crystal & symmetry & case & functional & remark & result \\
\hline
MoSi2-type PdTi$_{2}$ & I4/mmm & - & r²SCAN+D3(BJ)-ATM & - & density of states within about 0.4 eV of the Fermi level 0.683 states/eV per atom \\
PtCo$_{2}$Ti & P4/mmm & - & LAK & doubtful: a missing or small moment may come from starting with too little spin, or none & density of states within about 0.4 eV of the Fermi level 0.670 states/eV per atom \\
BiLaO$_{2}$IBr & Imm2 & - & r²SCAN+D3(BJ) & - & onset of strong absorption (10 per μm) 3.542 eV; reflectance at 589 nm 18.70 %; refractive index at 589 nm 2.524; extinction coefficient at 589 nm 0.000; refractive index at 193 nm 1.742; extinction coefficient at 193 nm 1.645 \\
Ag$_{3}$Mg$_{4}$Ge (11-20) surface & R-3m & film thickness 9.3 Å & PBEsol & - & surface energy 0.84 J/m2 \\
Ga$_{5}$Co$_{4}$Rh & P4/mmm & neutral vacant Co site (next to 6 Co and 8 Ga), 40-atom supercell, referenced to the pure elements & r²SCAN+rVV10 & doubtful: it includes the strain energy of another functional's geometry & formation energy 0.28 eV \\
Hf$_{4}$O & - & slab model of the (010) surface, approx. thickness 14 Å, Zr instead of the outermost Hf & HSE06 & - & density of states within about 0.2 eV of the Fermi level 0.518 states/eV per atom \\
Rh$_{4}$InLiO$_{8}$ & F-43m & neutral interstitial F atom, 28-atom supercell, referenced to the pure elements & PBEsol & - & formation energy -1.27 eV \\
Al$_{5}$Ru$_{2}$Co$_{2}$Pt & C2/m & - & r2SCAN & - & formation energy -0.46 eV/atom \\
HgBaAsF (100) surface & P4/nmm & film thickness 6.7 Å & r2SCAN & - & mean distance to the nearest neighbour 2.620 Å; distance between the film's outermost nuclei 5.179 Å; shortest distance between two atoms 2.557 Å \\
CoIr$_{3}$ (100) surface & I4/mmm & film thickness 7.5 Å & r2SCAN & - & theoretical band gap 0.00 eV \\
Y$_{2}$CaO$_{4}$ & Cmcm & - & mBJ & doubtful & hole mass (harmonic mean over directions) 1.661 m_e \\
TiRhCoIn & I-4m2 & Mn substituting for Co, 1 in 8 & vdW-DF2 & doubtful: it includes the strain energy of another functional's geometry & substitution energy 0.42 eV \\
RuB (100) surface & I4$_{1}$md & film thickness 8.5 Å & PBEsol & - & surface energy 3.50 J/m2 \\
YBiO2I2 & - & Te substituting for I (next to 1 Bi, 4 I, 4 O and 4 Y) in a sheet, 1 in 8 & rMS-RPBEl & doubtful & net spin moment of the cell 0.333 μB; largest spin moment on one atom 0.132 μB \\
Ge$_{2}$C (100) surface & I-4m2 & film thickness 7.0 Å & optPBE-vdW & - & work function 4.69 eV \\
IrY$_{2}$Si$_{2}$ & C2/m & Mn replacing Ir, 1-in-6 replacement & LDA & - & density of states within about 0.4 eV of the Fermi level 0.622 states/eV per atom \\
YAuAgIn & - & (110) film, about 10 Å thick & r2SCAN & - & work function 3.86 eV \\
CdZn$_{3}$Si$_{4}$As$_{8}$ & C2 & - & r2SCAN & - & hole mass (harmonic mean over directions) 0.195 m_e; energy of mixing from ZnSiAs2 and CdSiAs2 in the I-42d structure 9.966 meV/atom \\
Ni$_{2}$Cu$_{2}$IrTa & Imm2 & - & HSE06 & - & bulk modulus 242 GPa \\
MgCd2Zn4S7 & Cm & Cl substituting for S (site 6 of 7), 1 in 14 & r²SCAN+D3(BJ)-ATM & - & substitution energy 1.34 eV \\
NiCu$_{3}$Ca$_{2}$As$_{4}$ & P-4m2 & - & PBEsol & - & volume 16.9 Å³/atom \\
scheelite LuLiF$_{4}$ (001) surface & - & film thickness 10.5 Å & PBEsol & - & surface energy 0.70 J/m2 \\
In2AlTe4 & I-42m & - & AM05 & doubtful: it relaxed to a cell whose proportions differ from the given one's by over 8% & formation energy -0.27 eV/atom \\
MoW$_{2}$ZrS$_{8}$ & Cm & neutral interstitial Li atom, 24-atom supercell, referenced to the pure elements & HSE06+D3(BJ) & doubtful: it includes the strain energy of another functional's geometry & formation energy -2.76 eV \\